GdMn3O12V4 (space group Im-3) by PBEsol -> a 7.361 Å
Pb2SSe7Sn6 (space group Cm) by r²SCAN+rVV10 -> mean atomic volume 26.9 Å³ per atom
NbTi(110) surface (space group I4/mmm), 14.7 Å thick film by r²SCAN+SOC -> γ_surf 2.04 J m⁻²
NbW3S3Se5 (space group P3m1) by HSE06+D3(BJ) -> density of states within about 0.4 eV of the Fermi energy 0.197 states/eV per atom
As2Nb(100) surface (space group C2/m), 16.3 Å thick film by PBEsol -> vacuum work function 4.71 eV
V4InAlC2 (space group P-6m2), neutral In-on-Al antisite, 32-atom cell by r2SCAN -> density of states within about 0.4 eV of the Fermi energy 0.601 states/eV per atom
AlAsIn3Sb3 (space group Pmm2), substitutional Ge impurity at the Al site, substitution level 1/4 by SevenNet-l3i5 (machine-learned potential) -> substitution energy E_sub 0.94 eV
CrMo4 (space group I4/m), neutral Mo vacancy, 25-site supercell by r2SCAN -> density of states within about 0.4 eV of the Fermi energy 0.665 states/eV per atom
La13Zn2 (space group P-1), neutral La interstitial, 30-atom host supercell, La-rich regime by vdW-DF-C09 (remark: doubtful: it includes the strain energy of another functional's geometry) -> formation energy E_f 0.75 eV
SSe3Zn4 (space group P-4m2), substitutional Cd impurity at the Zn site (next to 4 Se), substitution level 1/16 by vdW-DF3-opt2 (remark: doubtful: it includes the strain energy of another functional's geometry) -> substitution energy E_sub 0.41 eV
CdPb2Se4Sn (space group R3m) by HSE12 -> calculated direct gap E_g,dir 0.795 eV
GaPd2RhSc4 (space group R-3m), substitutional Al impurity at the Ga site, substitution level 1/4 by optPBE-vdW -> density of states within about 0.4 eV of the Fermi energy 0.657 states/eV per atom
Cr9Mo3W (space group R3m) by HSEsol -> calculated energy gap 0.00 eV
Co6NiPdPt (space group Cm) by vdW-DF2 -> density of states within about 0.4 eV of the Fermi energy 1.179 states/eV per atom, degree of spin polarisation around E_F -52.28 %, largest single-site spin moment (m_max) 1.654 μB
GeTiZr (space group I4/mmm) by PBEsol -> mean atomic volume 17.5 Å³ per atom
Pt2S3 (space group C2/m), substitutional Se impurity at the S site (site 3 of 3), substitution level 1/18 by r2SCAN (remark: doubtful: it includes the strain energy of another functional's geometry) -> substitution energy E_sub 0.10 eV
Cu2Ti (space group Fd-3m), substitutional Ta impurity at the Ti site, substitution level 1/8 by r2SCAN -> a 6.867 Å, avg. dopant–NN distance (16 neighbors) 2.870 Å, relative change in mean atomic volume 0.026 %
InSbTe2 (space group R3m), substitutional As impurity at the Te site (site 1 of 2), substitution level 1/14 by HSE06 (remark: doubtful: it includes the strain energy of another functional's geometry) -> substitution energy E_sub 0.68 eV
BiCaMg (space group I4/mmm) by PBEsol (remark: without LO-TO splitting) -> highest optical phonon frequency at Γ 233 cm⁻¹
Zr6NbMoC8 (space group C2/m), S substituting for C (site 2 of 4), 1 in 24 by LDA (remark: doubtful: the cell's symmetry or starting geometry may have kept it from a lower structure) -> density of states within about 0.4 eV of the Fermi energy 0.265 states/eV per atom
Nb2O8TaV (space group Imm2) by r2SCAN (remark: not the ground state) -> density of states within about 0.4 eV of the Fermi energy 0.302 states/eV per atom, degree of spin polarisation around E_F 75.13 %, largest single-site spin moment (m_max) 2.002 μB
AuMg2Rh(110) surface (space group Fm-3m), 8.9 Å thick film by LDA -> vacuum work function 4.14 eV
Fe2Ir(010) surface (space group Cmcm), 13.2 Å thick film by PBEsol (remark: not the ground state; doubtful) -> density of states within about 0.2 eV of the Fermi energy 1.256 states/eV per atom, degree of spin polarisation around E_F -10.56 %, largest single-site spin moment (m_max) 2.352 μB
Ba6PdSr2(111) surface (space group Fm-3m), 14.4 Å thick film by PBEsol -> γ_surf 0.30 J m⁻²